First-principles data

the aqueous oxidation of the Ge-Si bond of GeH2(SiH3)-SiH3 (a cluster model of SiGe) by H2O2, 3 further explicit waters, etchant at 1 mol/L, multistep oxidation; PBE0-D3(BJ)/SMD//B3LYP-D4 (remark: this method missed its lab check; ωB97M-V's barriers for Ge and SiGe are far above those from measured etch rates); Gibbs energy barrier at 25 °C (largest rise from the reactants or any minimum reached first) 115.7 kJ/mol; log10 of the Eyring rate per bond in s⁻¹ (25 °C, 1 mol/L of etchant) -7.5
W(110) surface reaction step AlH₃Br(s) + WBr₄(s) → WHBr₄(s) + AlH₂Br(s), with (s) denoting an adsorbed surface species; harmonic transition-state theory on r2SCAN+rVV10//rev-vdW-DF2 (remark: the same calculation in rev-vdW-DF2 missed its lab check on barriers; the path may rise further; only an estimate, as no saddle converged; a reactant or product has no intact minimum); log10 of the forward rate constant in s⁻¹ (200 °C, per site at unit coverages) 5.2; log10 of the forward rate constant in s⁻¹ (300 °C, per site at unit coverages) 6.4; log10 of the forward rate constant in s⁻¹ (400 °C, per site at unit coverages) 7.3
elementary step Ta(N(CH<sub>3</sub>)<sub>2</sub>)_ad → Ta_ad + N(CH<sub>3</sub>)<sub>2</sub>_ad on aluminum-terminated Al<sub>3</sub>Ta(110); harmonic transition-state theory on optB88-vdW//rev-vdW-DF2 (remark: the same calculation in rev-vdW-DF2 missed its lab check on barriers; no saddle was found on the path); log10 of the forward rate constant in s⁻¹ (200 °C) 6.4; log10 of the forward rate constant in s⁻¹ (300 °C) 7.4; log10 of the forward rate constant in s⁻¹ (400 °C) 8.2; log10 of the backward rate constant in s⁻¹ (300 °C, per site at unit coverages) 11.8
dissociative electron attachment to gas-phase Ga(NCO)<sub>3</sub> producing Ga(NCO)<sub>2</sub>⁻ and NCO; r2SCAN-D4//ωB97X-D3(BJ) (remark: not checked against measurements); thermochemical threshold energy at 0 K 0.98 eV